Calculated properties

Crystal	Space group	Case	Functional	Density of states within about 0.4 eV of the Fermi level [states/eV per atom]
CoPdGe4	#166	-	r2SCAN	0.347
PtAuAgZn	#99	nickel replacing platinum (NiPt), 1 in 8	v2-sregTM	0.301